Simulation summary

When MgO₆Pt₃ (space group Cmmm) (element: Mg) is calculated with harmonic phonons in HSE06 (as a correction to r2SCAN's), the root-mean-square displacement of Mg along one axis at 0 K by HSE06 is 0.0576 Å and the root-mean-square displacement of Mg along one axis at 298 K by HSE06 is 0.091 Å.